Crystal & System & Functional & Remark & Result \\
\hline
dried amorphous SiO2, with strained, exposed Si and 1.4 free OH per nm² & C atom (in C11H13Hf; bonded to 3 H and Hf) of reacted HfCp2Me2 (split into C11H13Hf (on O) and CH3 (on Si)), coverage 0.69 per nm² & r2SCAN on r2SCAN+rVV10 geometries & one small patch, and a learned potential made the glass; the surface is metastable, as it has a lower form; other products may be lower & Bader charge of C (ground state) -0.39 e; Bader charge of C (with the core hole, counting its charge) -1.21 e; adsorbate's gain of Bader electrons with the core hole (which overstates the charge transfer) 0.09 \\
clean (001) face of HfO$_{2}$ in the monoclinic phase & C atom (bonded to O and 2 C, and to O of the surface) of intact adsorbed acetylacetone (enol), coverage = 0.95/nm2 & r2SCAN on r2SCAN+rVV10 geometries & the surface is metastable, as it has a lower form; at best metastable, as a reacted form is lower; a bond of the surface opens & Bader charge of C (ground state) 0.93 e; Bader charge of C (with the core hole, counting its charge) -0.16 e; adsorbate's gain of Bader electrons with the core hole (which overstates the charge transfer) 0.61 \\
AlN(10-10), with one NH2 on each top Al and one H on each top N & C atom (in C2H7AlN; bonded to 3 H and C) of the adsorbed product of the step N-AlEt2* + NH3 → N-AlEt(NH2)* + C2H6 (earlier: AlEt3 monomer binds at N-H and loses Et as C2H6), coverage 1.08 per nm² & r2SCAN on r2SCAN+rVV10 geometries & the product may have lower forms & Bader charge of C (ground state) -0.01 e; Bader charge of C (with the core hole, counting its charge) -1.07 e; adsorbate's gain of Bader electrons with the core hole (which overstates the charge transfer) 0.12 \\
0.25 ML O(hcp)/Ru(0001)-(2×2) & C atom (bonded to 2 H and 2 C; 1.5 Å above the adsorbate-free surface's top heavy atom) of intact adsorbed butanal, coverage = 0.99/nm2 & r2SCAN on r2SCAN+rVV10 geometries & - & Bader charge of C (ground state) 0.00 e; Bader charge of C (with the core hole, counting its charge) -1.08 e; adsorbate's gain of Bader electrons with the core hole (which overstates the charge transfer) 0.48 \\
pristine W(110) & C atom (bonded to 3 H and C) of intact adsorbed EtSH, coverage = 0.88/nm2 & r2SCAN on r2SCAN+rVV10 geometries & at best metastable, as a reacted form is lower & Bader charge of C (ground state) 0.03 e \\
4H-silicon carbide & complex formed by oxygen in an interstitial position and a phosphorus atom occupying a silicon lattice site, 4H host, complex of charge +1 spanning the Si site (4 C atoms 1.88–1.89 Å away) and the C site (4 Si atoms 1.88–1.90 Å away) & r²SCAN & - & Bader charge of C (one atom 0.9 Å from the defect's centre) -1.31 e; Bader charge of C (one atom 2.2 Å from the defect's centre) -2.44 e; Bader charge of Si (one atom 2.3 Å from the defect's centre) 2.79 e; Bader charge of Si (one atom 2.5 Å from the defect's centre) 2.85 e; Bader charge of C (one atom 2.5 Å from the defect's centre) -2.47 e; Bader charge of Si (one atom 2.6 Å from the defect's centre) 2.75 e \\
Mo(110), with half a layer of O in threefold hollows (2×1) & C atom (bonded to 3 H and N; one of 4 alike) of intact adsorbed SiMe2(NMe2)2, coverage 0.89 per nm² & r2SCAN on r2SCAN+rVV10 geometries & - & Bader charge of C (ground state) 0.29 e; Bader charge of C (with the core hole, counting its charge) -0.80 e; adsorbate's gain of Bader electrons with the core hole (which overstates the charge transfer) 0.36; range of the initial-state C 1s shifts over the like atoms (highest less lowest) 0.23 eV \\
Si(100)-(2×1), with one H on each dimer atom & C atom (in C11H21O2; bonded to 3 H and C; one of 6 alike) of reacted 2,2,6,6-tetramethyl-3,5-heptanedione (enol) (turned into C11H21O2 (with H from the slab, on Si)), coverage 0.42 per nm² & r2SCAN on r2SCAN+rVV10 geometries & other products may be lower & Bader charge of C (ground state) 0.07 e; Bader charge of C (with the core hole, counting its charge) -1.07 e; adsorbate's gain of Bader electrons with the core hole (which overstates the charge transfer) 0.07; range of the initial-state C 1s shifts over the like atoms (highest less lowest) 0.19 eV \\
bare RuAl(110) & C atom (bonded to 3 H and Al) of intact adsorbed AlMe2(OiPr), coverage 1.00 per nm² & r2SCAN on r2SCAN+rVV10 geometries & at best metastable, as a reacted form is lower & Bader charge of C (ground state) -0.70 e; Bader charge of C (with the core hole, counting its charge) -1.35 e; adsorbate's gain of Bader electrons with the core hole (which overstates the charge transfer) 0.52 \\
hydroxylated α-Al$_{2}$O$_{3}$(0001) (15.3 bridging OH/nm²) & C atom (in a molecule with no bond to the surface; bonded to O and 2 C; one of 2 alike) of intact adsorbed acetylacetone (enol), coverage = 0.73/nm2 & r2SCAN on r2SCAN+rVV10 geometries & less sure, as electrons probably drifted into a level that the hole pulls down & Bader charge of C (with the core hole, counting its charge) -0.31 e; adsorbate's gain of Bader electrons with the core hole (which overstates the charge transfer) 0.19 \\
clean C54-TiSi$_{2}$(001) & C atom (bonded to 2 H, C and Al, and to Ti of the surface) of intact adsorbed AlEt3, coverage = 0.64/nm2 & r2SCAN on r2SCAN+rVV10 geometries & the thin slab distorts; the surface is metastable, as it has a lower form & Bader charge of C (ground state) -0.71 e; Bader charge of C (with the core hole, counting its charge) -1.35 e; adsorbate's gain of Bader electrons with the core hole (which overstates the charge transfer) 0.44 \\
InGaZnO$_{4}$ (amorphous, bare surface) & C atom (in C2H5; bonded to 3 H and C) of reacted ZnEt2 (split into C2H5Zn (on O) and C2H5 (on In)), coverage = 0.86/nm2 & r2SCAN on r2SCAN+rVV10 geometries & one small patch, and a learned potential made the glass; other products may be lower & Bader charge of C (ground state) -0.02 e; Bader charge of C (with the core hole, counting its charge) -1.09 e; adsorbate's gain of Bader electrons with the core hole (which overstates the charge transfer) 0.21 \\